Computed values

Compound; Symmetry; System; Functional; Remark; Result; measured
Al4GaN5; Immm; -; PET-OMAD-S+D3(BJ) (machine-learned potential); -; mean atomic volume 8 Å3/atom; -
Bi2S3; P21/c; -; r²SCAN+D3(BJ)-ATM+SOC; -; calculated lowest direct band-gap energy E_dir 0.520 eV; Bi2S3 (Pnma): smallest direct gap 1.7 eV (electrodeposited film)
Ag3Pt; Pm-3m; at 8 GPa; GGA-PBEsol; -; mean atomic volume 15 Å3/atom; -
CdCuLu; P63/mmc; -; optB88-vdW; -; calculated band gap 0.0 eV; -
PbSeSn4Te4; I4mm; +1% biaxial strain in the (100) plane; GGA-PBEsol; -; lowest zone-center optical phonon frequency (negative if imaginary) -63.76 cm-1; -
Nb3Se; Pm-3n; -; r²SCAN; -; heat of formation -0.2 eV atom⁻¹; -
In5GaP4As2; P3m1; -; r²SCAN+rVV10; -; harmonic average of the effective mass of holes over crystal directions 0.136 m0; -
C2Ga2Nb3V; P3m1; -; r²SCAN; -; "phonon-limited basal-plane resistivity at 300 K 21.98 μΩ cm; e-ph resistivity at 300 K (I ∥ c) 72.28 μΩ cm; λep 0.476; average distance an electron travels between collisions at 300 K 4.853 nm"; -
MoNi2P2; P-3m1; -; r²SCAN; doubtful: the average over energy may be far from the value at the Fermi level itself, and can even change the other way; electronic density of states near the Fermi level (within about 0.2 eV) 0.286 states/eV per atom; -
TaW2MoAs4; Amm2; -; HSE; -; electronic density of states near the Fermi level (within about 0.2 eV) 0.276 states/eV per atom; -
S4Se4TaTi3; P3m1; -; rVV10; -; mean atomic volume 21 Å3/atom; -
InAl2N3; P3m1; -; GLLB-SC; -; calculated band gap 2.4 eV; -